Computed values

- amorphous SiO2 surface with an OH density of 4.1 nm⁻², reaction O-H* + Ru(PhEt)(Et-chd) → O-Ru(PhEt)(Et-chd·H)* (Ru(PhEt)(Et-chd) = (1-ethyl-1,4-cyclohexadiene)(ethylbenzene)ruthenium) at a full inhibitor layer of (dimethylamino)trimethylsilane (bound by SiMe3(NMe2) + H* → SiC3H9* + C2H7N; 2.8 per nm²), surface cell area 1.45 nm²: ωB97M-V//r2SCAN+rVV10 (remark: not checked against measurements; a higher saddle may lie on the way; a spectator ligand has slipped on or left its metal; an unconfirmed saddle; crowded by its periodic images; one patch of a glass that a learned potential made; the slab has a lower form) activation energy Ea referenced to the adsorbed state 3.66 eV
- amorphous HfO2 surface with an OH density of 6.7 nm⁻², reaction C6H5S* + H* → PhSH at a full inhibitor layer of benzenethiol (bound by PhSH + OH* → C6H5S* + H2O; 4.2 per nm²), surface cell area 1.19 nm²: ωB97M-V//r2SCAN+rVV10 (remark: r2SCAN+rVV10 missed its lab check on layers' densities and losses; one patch of a glass that a learned potential made) activation energy Ea 0.77 eV, energy change of reaction, with the products still adsorbed 0.29 eV, ΔEr (gaseous product desorbed) 1.69 eV, desorption energy E_des of the gas-phase product 1.40 eV
- Si(110) with a monolayer of H (one on each outermost Si atom), etch step (*Si)(*SiH)2Si(OH) + H2O(g) + H2O(g) → (*SiH)2Si(OH)2 + *SiH + H2O(g) (H2O breaking the Si-Si back bond, with a second H2O as the proton's relay), cell area 1.25 nm²: HSE06-D3(BJ)//r2SCAN+rVV10 with a ωB97M-V cluster correction (remark: r2SCAN+rVV10 missed its lab check on barriers; a higher saddle may lie on the way) forward barrier from the adsorbed state 1.73 eV, TS energy relative to isolated reactants 0.99 eV, E(TS) − E(adsorbed products) 1.95 eV
- β-Si3N4(0001) with 6.0 NH2 and 6.0 NH per nm², etch step (*N)2(*NH)SiF + HF(g) → (*N)2SiF2···*NH2 (HF adding across the Si-N back bond (to *NH); biaxially strained by +2%), 1.56 nm² cell: RPBE//r2SCAN+rVV10 (remark: r2SCAN+rVV10 missed its lab check on barriers) forward barrier from the adsorbed state 1.37 eV, TS energy relative to isolated reactants 1.10 eV, back-reaction barrier 0.41 eV
- HfF4(100) with a single HfF4 unit added, ligand transfer F* + HCl → Cl* + HF, which hands Cl to the added Hf atom (originally bonded to 6 F), 1.52 nm² supercell: ωB97M-V//r2SCAN+rVV10 (remark: r2SCAN+rVV10 missed its lab check on barriers) activation energy Ea, referenced to the adsorbed state 0.47 eV, transition state energy with respect to the separated reactants -0.04 eV, reverse reaction barrier with the products still adsorbed 0.22 eV, effective activation energy Ea,eff (largest uphill climb from any state to a later one, desorption included) 0.75 eV
- otherwise clean Ge(001)-2×1 at ε∥ = −1.5%, reaction BH2* → BH* + H* (decomposition of an adsorbed fragment; the group's H moves to a surface Ge atom that is three or more bonds from its site, and its B atom bonds to a surface Ge atom that is two bonds from its site) at the two atoms of one dimer (Ge-BH2 and Ge-H), 2.48 nm² supercell: RPBE//r2SCAN+rVV10 (remark: r2SCAN+rVV10 missed its lab check on barriers; a state with two lone dangling bonds may have a lower, spin-polarized form; the surface rearranged as it relaxed) barrier height 1.83 eV, reverse barrier height Eb,rev 0.99 eV
- H-terminated Si0.5Ge0.5(100)-(2×1) with one H per dimer atom, etch step (*Si)SiF3 + HF(g) + H2O(g) → *SiH + H2O(g) + SiF4(g) (HF breaking the last Si-Si back bond, with H2O as the proton's relay; once the site has reacted with 2 HF), site: Si, initial bonds (Å): F 1.58, F 1.59, F 1.59, Si 2.33, bond broken: 2.33 Å, cell area: 1.22 nm²: rev-vdW-DF2//r2SCAN+rVV10 (remark: r2SCAN+rVV10 missed its lab check on barriers; a higher saddle may lie on the way; one random arrangement of the alloy; the saddle covers only a later part of the step) forward barrier from the adsorbed state 1.34 eV, TS energy relative to isolated reactants 0.61 eV
- fluorinated α-Al2O3(1-102), with 8.2 terminal F and 8.2 bridging F per nm², etch step *AlF3 + HCl(g) → *AlF3-Cl + H (on 1 O) (HCl splitting its H-Cl bond), cell area 1.22 nm²: rev-vdW-DF2//r2SCAN+rVV10 (remark: not checked against measurements; a higher saddle may lie on the way; a lower path may exist; a surface atom is also pulled from its site; the saddle covers only a later part of the step; the surface is metastable, as it has a lower form) forward barrier from the adsorbed state 2.13 eV, TS energy relative to isolated reactants 1.85 eV, overall activation barrier ΔE‡ (largest uphill difference between any state and a subsequent one) 2.13 eV